Calculated properties

Compound, Symmetry, Case, Functional, Remark, Result
unpassivated clean GaAs(110) surface, -, "reaction Ga(CH3)3(g) → Ga(CH3)2* + CH3* (dissociative adsorption; Ga(CH3)2 goes to the As atom and CH3 to the Ga atom) at two top atoms that surface each other across a trough (bare Ga and bare As), slab model with a 1.35 nm² lateral cell", rev-vdW-DF2//r²SCAN+rVV10, not checked against measurements, "reaction energy ΔE, separated reactants → product -0.87 eV"
bare Cu2O(111), -, "ordered monolayer of the carboxylic acid C13H26O2 (R-COOH → RCOO* + H*, R = dodecyl, H* on a surface anion), 3.23 molecules per nm², 1 per cell", optB88-vdW on rev-vdW-DF2 geometries, "this kind of calculation missed its lab check; such changes were mostly too negative; a non-stoichiometric surface may be more stable; protons moved, so the layer isn't quite the equation's product; includes a rearrangement of the surface", "work function shift relative to the uncoated surface, from the vacuum potential step in the absence of band bending -1.14 eV"
a-Si₃N₄ slab terminated by NH₂ (4.3 nm⁻²) and NH (4.3 nm⁻²), -, "reaction N-[C3H7Cl2Si]* + HfCl4 → N-HfCl3* + [C3H7Cl2Si]Cl at a full inhibitor layer of trichloro(propyl)silane (bound by Si(nPr)Cl3 + H* → SiC3H7Cl2* + HCl; 2.6 per nm²), 1.16 nm² of surface per supercell", optB88-vdW//r²SCAN+rVV10, not checked against measurements; its edge-sharing tetrahedra may be unusually reactive; one patch of a glass that a learned potential made; the slab has a lower form, ΔE_r for forming the adsorbed products from the non-interacting reactants 0.29 eV; ΔE_r for non-interacting reactants going to non-interacting products 1.05 eV
"polar orthorhombic ZrO₂ (space group Pca2_1) with compensating V_O on 1.56% of O sites and Al on 6.25% of cation sites, the dopants filling adjacent cation planes normal to the b axis in turn", -, "fully relaxed (zero stress), Zr₃₀Al₂O₆₃ supercell, single ferroelectric domain, Voigt axes 1 ∥ long lattice vector and 3 ∥ P counted from fluorite", DFT (LDA), not checked against measurements, "33 component of the piezoelectric strain tensor d -4.2 pm/V; 31 component of the piezoelectric strain tensor d -0.6 pm/V; 32 component of the piezoelectric strain tensor d -3.3 pm/V; 15 component of the piezoelectric strain tensor d -1.7 pm/V; 24 component of the piezoelectric strain tensor d 13.9 pm/V; piezoelectric strain coefficient d33,f of a laterally clamped film, along c -5.40 pm/V"
V_O near the Al₂O₃/Al₀.₂₅Ga₀.₇₅N(0001) interface, -, "1.1 Å into amorphous Al₂O₃ from interface 2 (N face, (0001̄), of Al₀.₂₅Ga₀.₇₅N)", DFT-HSE06, one site in one model; a metastable level; the defect moves or rebonds away from this site; this method missed its lab check, +1/0 trap level above the Al₀.₂₅Ga₀.₇₅N valence band edge 1.52 eV
pristine (110) facet of InP, -, "reaction Si2H6(g) → SiH3* + SiH3* (dissociative adsorption; SiH3 goes to the In atom and SiH3 to the P atom) at two top atoms that surface each other across a trough (bare In and bare P), simulation box cross-sectional area: 1.47 nm2", HSE06-D3(BJ)//r²SCAN+rVV10, r2SCAN+rVV10 missed its lab check on barriers, transition-state energy above the adsorbed reactants 0.81 eV; energy of the activated complex with the isolated reactants taken as zero 0.01 eV; barrier ΔE‡ to the back reaction 0.86 eV; overall barrier E_b (biggest climb from any state to a downstream state in the energy diagram) 0.81 eV
hydroxylated wurtzite ZnO(0001) (5.6 bridging OH/nm²) with 5.5 OH/nm² exchanged for Br, -, "reaction OH(surface) + HBr(g) → Br(surface) + H2O(g), periodic surface cell, 1.08 nm² in area", HSE06//r²SCAN+rVV10, not checked against measurements; the polar slab has an unscreened field, mean reaction energy between zero coverage and this coverage -1.13 eV; average reaction energy from 3.7 per nm² to this coverage -0.79 eV
C at the Ir(111)/β-Si₃N₄(0001) coincidence interface, -, "solute at the most open of the Ir sites, 1.60 nm² of interface per solute, matching 25:3 surface unit cells, rotated 30°, Si₃N₄ at 3.2% and 3.2% strain", DFT-r2SCAN, "not checked against measurements; an idealized interface, with no sites tried inside the Si3N4; the solute relaxes over 1 Å off that site", segregation energy with respect to the interstitial solute in bulk Ir (negative if bound) -0.81 eV
gas-phase dissociative electron attachment e⁻ + isoprene → CH2CHC(CH2)2⁻ + H, -, "parent molecule: 2-methyl-1,3-butadiene", ωB97M-V//ωB97X-D3(BJ), not checked against measurements, thermochemical onset at 0 K 3.16 eV
InGaZnO₄ in the amorphous phase, -, "Zn atom (bonded to 4 O; 3.62 Å from the defect) at interstitial H (charge -1; as a hydroxyl; nearest metals Zn at 2.5 Å, Ga at 2.6 Å, Ga at 2.6 Å, Zn at 2.7 Å and In at 3.0 Å)", DFT-r2SCAN, "not checked against measurements; a learned potential made the glass; it may ionize in a larger cell; metals trap two of the electrons, and in HSE06 such forms are almost never as stable as charge +1; includes a lasting rearrangement of the glass; without the cell's charged background, about 0.2 eV higher per unit of positive charge; with the core hole its sign may differ", "initial-state zinc 1s core-electron binding energy minus its mean value in the film without defects -0.41 eV; ΔE_B(Zn 1s, initial state) with respect to the same site in the defect-free cell -0.12 eV"
single iridium atom on free-standing graphene with a V2(555-777) defect, -, -, RPBE on r²SCAN+rVV10 geometries, the same calculation in r2SCAN+rVV10 missed its lab check, "E_bind at the most favourable binding site, free-atom reference, positive when bound 2.28 eV; energy of the transition state for crossing the sheet, with the free atom as zero -0.21 eV; energy at the global minimum site vs. adatom on the pristine sheet -1.63 eV; transition-state energy of through-layer migration, adatom on the pristine layer as reference 0.44 eV"
gaseous AlMe2(CH2Ph), -, name: (benzyl)dimethylaluminium, binary-encounter-Bethe (BEB) theory on Hartree-Fock orbitals with an ωB97M-V threshold, not checked against measurements, total EI cross section (70 eV) 24.1 Å²; total EI cross section (100 eV) 23.2 Å²; total EI cross section (200 eV) 18.1 Å²; total EI cross section (500 eV) 10.5 Å²; total EI cross section (1000 eV) 6.33 Å²
"one Ir atom on free-standing pristine monolayer 1H-WSe2, at 6% biaxial tension", -, -, r²SCAN+rVV10, this method missed its lab check, "E_bind at the most favourable binding site, free-atom reference, positive when bound 5.78 eV; energy of the transition state for crossing the sheet, with the free atom as zero -4.13 eV; adsorption energy at the most stable site relative to bulk Ir, negative if more stable than the bulk 1.80 eV; energy relative to bulk Ir at the transition state for passing through 3.46 eV"
zinc-blende AlAs, F-43m, "interstitial Fe, neutral, 2 unpaired electrons, 1e20 defects/cm³", HSE06 (partly with r²SCAN force constants) + T-matrix and Boltzmann transport, the same calculation in r2SCAN missed its lab check; leaves out scattering by the defect's spin or reorientation, mean inverse phonon lifetime at 0.5 THz from defect-induced force-constant changes alone 0.0023 ns⁻¹; mean inverse phonon lifetime at 1 THz from defect-induced force-constant changes alone 0.038 ns⁻¹; mean inverse phonon lifetime at 1.5 THz from defect-induced force-constant changes alone 0.24 ns⁻¹; mean inverse phonon lifetime at 2 THz from defect-induced force-constant changes alone 1.4 ns⁻¹; mean inverse phonon lifetime at 3 THz from defect-induced force-constant changes alone 24 ns⁻¹; mean inverse phonon lifetime at 4 THz from defect-induced force-constant changes alone 25 ns⁻¹
isolated slab with 6 metal-atom layers built from bulk ferroelectric Pca21 HfO₂ in the (001) orientation, -, "polar axis along c, under +3% biaxial strain, 1 OH⁻ adsorbed on the positive surface and 1 H⁺ on the negative surface per 28 Å² cell", one-shot HSE06 on r²SCAN+rVV10 orbitals and geometries, not checked against measurements; sensitive to the arrangement of H; the k-mesh can miss a band edge, "electron affinity (EA) based on the bulk conduction band edge, on the face with positive polarisation charge 1.45 eV; EA (bulk band edge, negative polar face) 0.91 eV"
gas-phase dissociative electron attachment e⁻ + Si(OH)2(OEt) → Si(OH)2 + OEt⁻, -, -, ωB97M-V//ωB97X-D3(BJ), not checked against measurements, thermochemical onset at 0 K 1.06 eV